Calculated properties

the trigonal IrNaS2(10-10) surface in P-3m1, trigonal (12.6 Å thin film) was studied in HSEsol, where its theoretical bandgap equals 1.25 eV.
the orthorhombic PbCs2BrI3(100) surface in Immm, orthorhombic (8.8 Å thin film) was studied in MS0, where its conduction band minimum below the vacuum level equals 3.08 eV.
Neutral antisite Zr on the Hf sublattice in tetragonal CrZr2HfN4 in I-4m2, tetragonal (32 atoms per supercell) was studied in revTPSS, where its DOS within ~0.4 eV of E_F equals 0.367 states/eV per atom, its spin polarization P close to the Fermi level equals 29.21 %, its net μ_spin per cell equals 11.91 μ_B and its highest spin magnetic moment among all atomic sites equals 2.913 μ_B.
the cubic SnOsNbLi(110) surface in F-43m, cubic (6.7 Å thin film) was studied in DFT (r2SCAN), where its surface energy γ equals 2.05 J/m².
Within DFT-PBEsol, a slab cut parallel to the (110) plane of NbTi (roughly 10 Å in thickness, outermost Nb sites occupied by Ga) is found to have a DOS within ~0.2 eV of E_F of 1.200 states/eV per atom.
Within r²SCAN+D4, a Na-on-Ca substitution in tetragonal ordered Sr0.75Ca0.25F2 in I4/mmm, tetragonal (substituted fraction x = 1/4) is found to have a net μ_spin per cell of 1 μ_B and a highest spin magnetic moment among all atomic sites of 0.088 μ_B.
An Ir-on-Rh substitution in orthorhombic RhMnSi in Pnma, orthorhombic (substituted fraction x = 1/8) was studied in hybrid DFT (HSE06), where its DOS within ~0.4 eV of E_F equals 0.177 states/eV per atom, its spin polarization P close to the Fermi level equals 2.13 %, its net μ_spin per cell equals 32.79 μ_B and its highest spin magnetic moment among all atomic sites equals 4.199 μ_B.
Within DFT (LDA), a slab cut parallel to the (100) plane of AlB2P2As (film thickness ~9 Å, plane indexed on the ordered lattice, N replacing the outermost As atoms) is found to have a theoretical bandgap of 0.00 eV.
Within DFT (r2SCAN), rhombohedral Al4CdSb4S in R3m, rhombohedral is found to have a harmonic mean of the directional hole effective masses of 0.230 m_0.
Within DFT (r2SCAN), orthorhombic NbVO4 in Pbcn, orthorhombic is found to have an average volume per atom of 10.7 Å^3/atom.
Within PET-MAD-S 1.6 (machine-learned potential), Ti4NbGe3 in I4/mcm is found to have a ΔH_f of -0.70 eV atom⁻¹.
Within DFT (r2SCAN), tetragonal ordered Mg0.5Cd0.5Te in P4/mmm, tetragonal is found to have an optical reflectance for 589 nm light of 33.11 %, a refractive index at 589 nm of 3.674 and an extinction coefficient κ (λ = 589 nm) of 0.350.
cubic ZnAuLaCa in F-43m, cubic was studied in DFT-PBEsol, where its compression modulus equals 58 GPa.
The (100) surface of BaMgGa3 in I-4m2 (11.3 Å film) was studied in DFT-PBEsol, where its ⟨d_NN⟩ equals 2.811 Å, its distance between the top and bottom atomic planes of the slab equals 9.432 Å and its shortest nearest-neighbor distance equals 2.570 Å.
C substituting for P in Ta4CoP in P4/mcc (1 in 4) was studied in DFT (r2SCAN), where its substitution energy E_sub equals 2.45 eV.
Within MACE-MPA-0 (machine-learned potential), Ba4BiI5 in Immm is found to have a ΔH_f of -1.71 eV atom⁻¹.
Within DFT-PBEsol, TaNi2Zn in P4/mmm is found to have an average volume per atom of 12.7 Å^3/atom.
Within DFT (r2SCAN), an Ag-on-Pt substitution in rhombohedral PtFrF6 in R-3m, rhombohedral (substituted fraction x = 1/4) is found to have a substitution energy E_sub of 3.09 eV.
Within PBEsol+DMFT, rhombohedral NbSrO3 in R-3m, rhombohedral is found to have a long-time d-shell moment in the paramagnet (maximum over sites) of 0.182 μ_B, a largest instantaneous d-shell moment m_inst of 1.493 μ_B and an effective mass enhancement of 1.222.
The (101) surface of RhIn2 in I4/mcm (10.7 Å film) was studied in DFT (r2SCAN) (remark: doubtful), where its DOS within ~0.2 eV of E_F equals 0.392 states/eV per atom.
cubic CrLaF6 in Fm-3m, cubic was studied in r²SCAN+rVV10, where its highest spin magnetic moment among all atomic sites equals 2.543 μ_B.
Within DFT (LDA), a neutral Br vacancy in tetragonal Bi3O4Br in P4/mmm, tetragonal (32 atoms per supercell) is found to have a theoretical largest eigenvalue gap in the neighborhood of the Fermi level of 0.588 eV and a theoretical E_LUMO − E_HOMO of 0.000 eV.
Within hybrid DFT (HSE06), a slab cut parallel to the (0001) plane of Ag3Mg (roughly 7 Å in thickness, outermost Ag sites occupied by Cd) is found to have a DOS within ~0.2 eV of E_F of 0.371 states/eV per atom.
The (001) surface plane of ferropseudobrookite (Ti2FeO5) (5.0 Å thin film) was studied in PBEsol+SOC (remark: doubtful: it includes the strain energy of another functional's geometry), where its surface energy γ equals 1.30 J/m².
Within DFT (r2SCAN), the (100) surface of SrPdAl3 in I4mm (13.0 Å film) is found to have a ⟨d_NN⟩ of 2.680 Å, a distance between the top and bottom atomic planes of the slab of 11.14 Å and a shortest nearest-neighbor distance of 2.467 Å.
the tetragonal Ag5Au3(100) surface in I-4m2, tetragonal (6.1 Å thin film) was studied in DFT (r2SCAN), where its workfunction equals 4.46 eV.
Sn3Ge8Si in Cm was studied in GAM, where its theoretical E_LUMO − E_HOMO equals 0.000 eV.
Within DFT (r2SCAN), the cubic GaCuAuSc(110) surface in F-43m, cubic (6.7 Å thin film) is found to have a surface energy γ of 1.24 J/m².
Within DFT (LDA), Zn substituting for Mg (site 4 of 4) in Ca3Mg7Ag4 in C2/m (1 in 21) is found to have a DOS within ~0.4 eV of E_F of 0.528 states/eV per atom.
Within DFT (r2SCAN), a Mg-on-Si substitution in davemaoite (CaSiO3) in Pm-3m, cubic (substituted fraction x = 1/8) (remark: doubtful: the cell's symmetry or starting geometry may have kept it from a lower structure) is found to have an average distance from the dopant site to its 6 nearest neighbors of 1.951 Å.
A Sb-on-Al substitution in AlV2C MAX phase (substituted fraction x = 1/8) was studied in rev-vdW-DF2 (remark: doubtful: it includes the strain energy of another functional's geometry), where its substitution energy E_sub equals 0.84 eV.
A neutral Zr vacancy in Zr4Ru in I4/m (25-atom cell) was studied in PBEsol+DMFT, where its long-time d-shell moment in the paramagnet (maximum over sites) equals 0.090 μ_B and its largest instantaneous d-shell moment m_inst equals 1.490 μ_B.